DFT results

Q: What does DFT-r2SCAN give for Ca2VO4Cl in Pbcm, No. 57 (300 K)?
A: The frequency below which heat is carried in 100 nm grains (50%) is 79 cm-1 and the frequency below which heat is carried in 100 nm grains (90%) is 294 cm-1.

Q: What does r2SCAN+rVV10 give for NaDySe2 in R-3m, No. 166 (300 K)?
A: The frequency below which heat is carried in 100 nm grains (50%) is 71 cm-1 and the frequency below which heat is carried in 100 nm grains (90%) is 145 cm-1.